PBEsol gives monoclinic Ca2Ga4Se7S (Pm) a bulk modulus K of 38 GPa.
MACE-MPA-0 (machine-learned potential) gives Ba5Bi2OSe (P4/mmm) a bulk modulus K of 30 GPa.
HSE06 gives Na3WO3F3 (R3) a bulk modulus K of 47 GPa.
PET-MAD-S 1.6 (machine-learned potential) gives trigonal KCdTlCl6 (P312) a bulk modulus K of 16 GPa.